With RPBE//rev-vdW-DF2, we obtain for the loss of one H atom from adsorbed CH3C(CH2)NH to the Cu(111) surface, leaving CH3C(CH2)N* and H* an activation barrier from the adsorbed reactant of 1.81 eV.